ordered HgS0.375Se0.5Te0.125 (P4/mmm) was studied in TM, where its optical reflectivity at a wavelength of 589 nm equals 42.70 %, its n(589 nm) equals 3.834, its k at 589 nm equals 1.843, its n(193 nm) equals 1.226 and its k at 193 nm equals 1.403. Bi2TeI (R-3m) (-1.6% biaxial strain in the (0001) plane) was studied in rev-vdW-DF2, where its ΔE vs. the undeformed cell equals 2.679 meV/atom and its mean biaxial stress (tension positive) equals -0.735 GPa.